First-principles data

- rupture of the Si–N linkage upon OH⁻ attack on Si(OH)3–NH2 (a molecular model of silicon nitride) in aqueous media, no further explicit waters, etchant at 1 mol/L, associative path: LC-ωPBE-D3(BJ)/SMD//B3LYP-D4 (remark: this method missed its lab check; with so few waters the separated reactants lie too high, so the etchant seems too reactive) ΔGRC relative to isolated reactants (T = 25 °C) -42.0 kJ mol⁻¹, ΔG of TS1 for Si-O bond formation at 25 °C with respect to the separate reactants 46.0 kJ mol⁻¹, Gibbs free energy change for forming the intermediate adduct from the separated reactants at 25 °C -13.9 kJ mol⁻¹, G(product complex) − G(separated reactants) at 25 °C -77.5 kJ mol⁻¹
- aqueous-phase F⁻ attack that cleaves the Si–N bond of the SiN_x model cluster Si(OH)3-N(SiH3)2, microsolvated by 3 extra waters, 1 mol/L etchant, associative route: ωB97M-V/SMD//B3LYP-D4 (remark: this method missed its lab check) ΔGRC relative to isolated reactants (T = 25 °C) 11.8 kJ mol⁻¹, ΔG of TS1 for Si-F bond formation at 25 °C with respect to the separate reactants 37.1 kJ mol⁻¹, Gibbs free energy of the first intermediate (adduct) relative to the separated reactants at 25 °C 24.1 kJ mol⁻¹, Gibbs free energy of the second transition state (H transfer) relative to the separated reactants at 25 °C 80.1 kJ mol⁻¹, Gibbs energy ΔG of the 2nd intermediate (addition complex) relative to the infinitely separated reactants at 25 °C 75.8 kJ mol⁻¹, G(product complex) − G(separated reactants) at 25 °C 5.3 kJ mol⁻¹
- hydrolytic cleavage of the silicon–nitrogen bond of the SiCN model compound Si(CH3)(NH2)2-NHSiH3 facilitated by aqueous H3PO4, microsolvated by 3 extra waters, 1 mol/L etchant, associative route: LC-ωPBE-D3(BJ)/SMD//B3LYP-D4 (remark: this method missed its lab check) ΔGRC relative to isolated reactants (T = 25 °C) -22.6 kJ mol⁻¹, ΔG of TS1 for Si-O bond formation at 25 °C with respect to the separate reactants 12.9 kJ mol⁻¹, Gibbs free energy of the first intermediate (adduct) relative to the separated reactants at 25 °C -16.4 kJ mol⁻¹, relative Gibbs energy of TS2 (2 H transfers, 25 °C, separated reactants = 0) -12.7 kJ mol⁻¹, Gibbs energy ΔG of the 2nd intermediate (addition complex) relative to the infinitely separated reactants at 25 °C -62.5 kJ mol⁻¹, G(TS3, H transfer) − G(isolated reactants) at 25 °C -26.8 kJ mol⁻¹
- aqueous cleavage of the Si-As bond of SiH2(OH)-AsH2 (a cluster model of arsenic-doped silicon) by water, in neat water with 3 additional explicit waters, direct route without adduct formation: ωB97M-V/SMD//B3LYP-D4 (remark: this method missed its lab check) ΔGRC relative to isolated reactants (T = 25 °C) 15.7 kJ mol⁻¹, ΔG_TS1 vs. isolated reactants (Si-O forms, Si-As breaks, H transfer, 25 °C) 77.1 kJ mol⁻¹, relative free energy of the post-cleavage intermediate carrying a new group on its center (25 °C, sum of isolated reactants set to zero) 51.6 kJ mol⁻¹, G(product complex) − G(separated reactants) at 25 °C -59.5 kJ mol⁻¹
- aqueous cleavage of the In-O bond of [In(OH)3-OSi(OH)3]⁻ (a cluster model of a silicate of In) by HF with H3O⁺, with 3 extra waters treated explicitly, 1 mol L⁻¹ preassembled etchant, metal first coordinates the incoming group: LC-ωPBE-D3(BJ)/SMD//B3LYP-D4 (remark: this method missed its lab check; includes the metal's uptake of water; the metal may hold too few waters; forms with a further bridge, which can be much lower, were left out) ΔGRC relative to isolated reactants (T = 25 °C) -79.4 kJ mol⁻¹, ΔG of TS1 for In-F bond formation at 25 °C with respect to the separate reactants -60.7 kJ mol⁻¹, Gibbs energy change at 25 °C from the separated reactants to the first intermediate (bond uncleaved, metal bearing a new group other than water) -97.1 kJ mol⁻¹, relative Gibbs energy of TS2 (2 H transfers, 25 °C, separated reactants = 0) -73.8 kJ mol⁻¹, second-intermediate free energy referenced to the free reactants (bond not yet broken, entering group other than water bonded to the metal, 25 °C) -76.3 kJ mol⁻¹, G_rel of the 3rd TS (In-O bond-breaking step, T = 25 °C, zero at isolated reactants) -64.7 kJ mol⁻¹
- Si–N bond cleavage in Si(OH)3-N(CH3)2 (a cluster model of SiCN) by HF in aqueous solution, microsolvated by 3 extra waters, 1 mol/L etchant, associative route: ωB97M-V/C-PCM//B3LYP-D4 (remark: this method missed its lab check) ΔGRC relative to isolated reactants (T = 25 °C) -14.7 kJ mol⁻¹, ΔG of TS1 for Si-F bond formation at 25 °C with respect to the separate reactants -6.2 kJ mol⁻¹, Gibbs free energy change for forming the intermediate adduct from the separated reactants at 25 °C -54.8 kJ mol⁻¹, Gibbs free energy of TS2 (Si–N bond cleavage with H transfer) relative to the separated reactants at 25 °C -37.2 kJ mol⁻¹, G(product complex) − G(separated reactants) at 25 °C -73.0 kJ mol⁻¹
- Si–Ge bond cleavage in SiH2(OH)-Ge(SiH3)3 (a cluster model of SiGe) by HF in aqueous solution, microsolvated by 3 extra waters, 1 mol/L etchant, associative route: ωB97M-V/C-PCM//B3LYP-D4 (remark: this method missed its lab check) ΔGRC relative to isolated reactants (T = 25 °C) 24.2 kJ mol⁻¹, free energy of TS1 with respect to the isolated reactants at 25 °C (Si–F formation with 2 H transfers) 66.2 kJ mol⁻¹, Gibbs free energy of the first intermediate (adduct) relative to the separated reactants at 25 °C 56.3 kJ mol⁻¹, ΔG of the second intermediate vs. separated reactants (bond broken, new group bound to the center, 25 °C) 42.2 kJ mol⁻¹, G(TS3, H transfer) − G(isolated reactants) at 25 °C 34.4 kJ mol⁻¹, G(product complex) − G(separated reactants) at 25 °C -69.8 kJ mol⁻¹
- aqueous cleavage of the Si-N bond of Si(NH2)2F-NHSiH3 (a cluster model of silicon nitride) by water (helped by acetic acid), microsolvated by 3 extra waters, 1 mol/L etchant, associative route: r2SCAN-D4/SMD//B3LYP-D4 (remark: this method missed its lab check) ΔGRC relative to isolated reactants (T = 25 °C) 9.6 kJ mol⁻¹, ΔG of TS1 for Si-O bond formation at 25 °C with respect to the separate reactants 23.8 kJ mol⁻¹, Gibbs free energy of the first intermediate (adduct) relative to the separated reactants at 25 °C -8.0 kJ mol⁻¹, Gibbs energy ΔG of the 2nd intermediate (addition complex) relative to the infinitely separated reactants at 25 °C -34.2 kJ mol⁻¹, G(TS3, H transfer) − G(isolated reactants) at 25 °C -18.1 kJ mol⁻¹, Gibbs free energy of the third intermediate (adduct) relative to the separated reactants at 25 °C -32.8 kJ mol⁻¹
- aqueous cleavage of the Si-Si bond of SiH3-SiH3 (a cluster model of silicon) by HF with H3O⁺, adduct-free direct pathway, 1 M etchant as a preformed complex, 3 added explicit waters: ωB97M-V/SMD//B3LYP-D4 (remark: this method missed its lab check) ΔGRC relative to isolated reactants (T = 25 °C) 30.4 kJ mol⁻¹, free-energy barrier from the separated reactants for Si–F bond formation and Si–Si bond cleavage with 3 hydrogen transfers at 25 °C 134.5 kJ mol⁻¹, G(product complex) − G(separated reactants) at 25 °C -59.1 kJ mol⁻¹
- Sn–O bond cleavage in Sn(OH)3-OSn(OH)3 (a cluster model of SnO2) by HF in aqueous solution, with 4 extra explicit water molecules and 1 M etchant, route where the new group first attaches to the metal: PBE0-D3(BJ)/SMD//B3LYP-D4 (remark: this method missed its lab check; includes the metal's uptake of water; the metal may hold too few waters; forms with a further bridge, which can be much lower, were left out) ΔGRC relative to isolated reactants (T = 25 °C) -85.7 kJ mol⁻¹, ΔG_TS1 referenced to the separate reactants (Sn–F bond making and H transfer, T = 25 °C) -50.1 kJ mol⁻¹, ΔG(INT) relative to isolated reactants (bond unbroken, new metal-bound group other than H₂O, T = 25 °C) -109.6 kJ mol⁻¹, relative free energy of TS2 at 25 °C (Sn-O cleavage, separated reactants taken as zero) -54.8 kJ mol⁻¹, G(product complex) − G(separated reactants) at 25 °C -71.3 kJ mol⁻¹
- rupture of the Si–N linkage upon H2F3⁻ attack on Si(NH2)2(OH)–NHSiH3 (a molecular model of silicon nitride) in aqueous media, microsolvated by 3 extra waters, 1 mol/L etchant, associative route: ωB97M-V/SMD//B3LYP-D4 (remark: this method missed its lab check) ΔGRC relative to isolated reactants (T = 25 °C) -2.7 kJ mol⁻¹, ΔG of TS1 for Si-F bond formation at 25 °C with respect to the separate reactants 11.1 kJ mol⁻¹, Gibbs free energy of the first intermediate (adduct) relative to the separated reactants at 25 °C -48.6 kJ mol⁻¹, relative Gibbs energy of TS2 (2 H transfers, 25 °C, separated reactants = 0) -25.3 kJ mol⁻¹, Gibbs energy ΔG of the 2nd intermediate (addition complex) relative to the infinitely separated reactants at 25 °C -50.9 kJ mol⁻¹, ΔG‡ for Si-F bond formation via TS3 measured from the separated reactants at 25 °C -12.9 kJ mol⁻¹
- the aqueous cleavage of the Si-H bond of Si(OSiH3)3-H (a cluster model of silicon's native oxide) by HF with H3O⁺, 3 further explicit waters, etchant at 1 mol/L, its parts already together, associative path: PBE0-D3(BJ)/SMD//B3LYP-D4 (remark: this method missed its lab check) ΔGRC relative to isolated reactants (T = 25 °C) 38.8 kJ mol⁻¹, free energy of TS1 with respect to the isolated reactants at 25 °C (Si–F formation with 2 H transfers) 77.4 kJ mol⁻¹, Gibbs free energy change for forming the intermediate adduct from the separated reactants at 25 °C 72.0 kJ mol⁻¹, Gibbs energy change from the separated reactants to transition state 2 (Si–H bond scission accompanied by hydrogen transfer) at 25 °C 97.6 kJ mol⁻¹, G(product complex) − G(separated reactants) at 25 °C -60.5 kJ mol⁻¹
- aqueous Si–O cleavage of Si(OH)3-OH by the HF/H3O⁺ pair, extra explicit H2O: 3, etchant: 1 mol/L, preassociated, mechanism: associative: ωB97M-V/SMD//B3LYP-D4 (remark: this method missed its lab check) ΔGRC relative to isolated reactants (T = 25 °C) 25.6 kJ mol⁻¹, free energy of TS1 with respect to the isolated reactants at 25 °C (Si–F formation with 3 H transfers) 59.3 kJ mol⁻¹, Gibbs free energy change for forming the intermediate adduct from the separated reactants at 25 °C 13.0 kJ mol⁻¹, relative free energy of TS2 at 25 °C (Si-O cleavage, separated reactants taken as zero) 20.5 kJ mol⁻¹, G(product complex) − G(separated reactants) at 25 °C -2.8 kJ mol⁻¹
- cleavage of the Y–O bond by aqueous OH⁻ in the YCl2(H2O)-OY(OH)2(H2O) cluster model of Y2O3, 3 additional explicit water molecules, 1 M etchant, hydrolysis: ωB97M-V/SMD//B3LYP-D4 (remark: this method missed its lab check; includes the metal's uptake of water; the metal may hold too few waters; forms with a further bridge, which can be much lower, were left out) ΔGRC relative to isolated reactants (T = 25 °C) -94.3 kJ mol⁻¹, G(product complex) − G(separated reactants) at 25 °C -37.8 kJ mol⁻¹
- GaCl2(H2O)–NH2 + H3O⁺(aq) (Ga–N acid hydrolysis, GaN cluster model), 3 additional explicit water molecules, 1 M etchant, hydrolysis: LC-ωPBE-D3(BJ)/SMD//B3LYP-D4 (remark: this method missed its lab check; includes the metal's uptake of water; the metal may hold too few waters) ΔGRC relative to isolated reactants (T = 25 °C) 15.2 kJ mol⁻¹, Gibbs energy of the transition state relative to the separated reactants (Ga-N breaks and H transfer, 25 °C) 64.2 kJ/mol, G(product complex) − G(separated reactants) at 25 °C 3.4 kJ mol⁻¹
- the aqueous cleavage of the Si-O bond of Si(CH3)(OH)2-OSiH3 (a cluster model of a low-k organosilicate) by HF with H3PO4, 3 further explicit waters, etchant at 1 mol/L, its parts already together, associative path: ωB97M-V/SMD//B3LYP-D4 (remark: this method missed its lab check) ΔGRC relative to isolated reactants (T = 25 °C) 29.8 kJ mol⁻¹, ΔG_TS1 referenced to the separate reactants (Si–F bond making and H transfer, T = 25 °C) 70.8 kJ mol⁻¹, Gibbs free energy of the first intermediate (adduct) relative to the separated reactants at 25 °C 52.6 kJ mol⁻¹, Gibbs energy ΔG of the 2nd intermediate (addition complex) relative to the infinitely separated reactants at 25 °C 55.9 kJ mol⁻¹, G(product complex) − G(separated reactants) at 25 °C 16.6 kJ mol⁻¹